[HSE06] gallium nitride (GaN), complex of Ca on the Ga site and Fe on the Ga site, charge -1, spin 5/2, about Cs symmetry, nucleus: Ga with 4 N at 1.94 to 1.95 Å, 3.15 Å from the atom with the most spin, mean of 2 alike (remark: the isotropic part lacks core polarization): gallium-69 hyperfine parameter along the principal axis of weakest coupling = 5.03 MHz, gallium-69 hyperfine parameter along the principal axis of second-strongest coupling = 5.84 MHz, ⁶⁹Ga A-tensor eigenvalue of largest magnitude = 8.02 MHz
[HSE06] beta-Ga2O3 in C2/m, Ca on Ga's site next to Si on Ga's site, charge +1, spin 1/2, on the Ga site with 4 O at a mean 1.84 Å and the Ga site with 6 O at a mean 2.00 Å, about C1 symmetry, nucleus: Ga with 6 O at 1.93 to 2.06 Å, 2.06 Å from the atom with the most spin (remark: the isotropic part lacks core polarization): gallium-69 hyperfine parameter along the principal axis of weakest coupling = -45.1 MHz, gallium-69 hyperfine parameter along the principal axis of second-strongest coupling = -46.0 MHz, ⁶⁹Ga A-tensor eigenvalue of largest magnitude = -47.4 MHz
[HSE06] gallium arsenide (GaAs), complex of a Ga-on-As antisite defect and an As vacancy defect, charge +2, spin 1/2, about Cs symmetry, nucleus: Ga with 4 Ga at 2.35 to 2.46 Å, part of the defect and with the most spin (remark: probably depends on the cell's size; the isotropic part lacks core polarization): gallium-69 hyperfine parameter along the principal axis of weakest coupling = 56.2 MHz, gallium-69 hyperfine parameter along the principal axis of second-strongest coupling = -178 MHz, ⁶⁹Ga A-tensor eigenvalue of largest magnitude = -183 MHz
[HSE06] gallium phosphide (GaP), complex of O on the P site and the H interstitial, charge +1, spin 1/2, about Cs symmetry, nucleus: Ga with 1 H at 2.19 Å and 3 P at 2.33 to 2.34 Å, with the most spin (remark: this charge is never the stable one; the isotropic part lacks core polarization): gallium-69 hyperfine parameter along the principal axis of weakest coupling = 671 MHz, gallium-69 hyperfine parameter along the principal axis of second-strongest coupling = 672 MHz, ⁶⁹Ga A-tensor eigenvalue of largest magnitude = 975 MHz